DFT results

Sn2HfRuO6 (P4/mmm, no. 123) / RPBE / net moment 0.17 μB/atom
HfCoNiSi2 (I-4m2), +3.6% biaxial strain in the (110) plane, other dimensions held / RPBE / net moment 0.16 μB/atom
bcc Fe, +4.5% biaxial strain in the (111) plane / LDA / net moment 2.32 μB/atom; vs experimental value: unstrained Fe (Im-3m): saturation moment per atom 2.22 μB (from saturation magnetisation)
La2RuAlO6 (R-3, no. 148), -1.5% uniaxial strain along [0001], other dimensions held / r²SCAN / net moment 0.10 μB/atom
CaCoTlIn3 (Pmma) / PBE / net moment 0.00 μB/atom
IrFe (R-3m) / r²SCAN / net moment 0.00 μB/atom
VAsCl, two-dimensional (2D) nanosheet / HSEsol / net moment 0.43 μB/atom
Sr2HfRuO6 (P4/mmm) / r²SCAN (remark: doubtful) / net moment 0.21 μB/atom
Fe4N (Pm-3m, no. 221) / PBEsol / net moment 1.54 μB/atom; vs experimental value: saturation moment per atom 1.78 μB (0 K, absolute saturation)
ReSTe (P-6m2), at 4 GPa / PBE / net moment 0.10 μB/atom
Ru3Co2Ni (P-3m1) / r²SCAN / net moment 0.88 μB/atom
Co4Cu3Al7 (P3m1) / PBE / net moment 0.23 μB/atom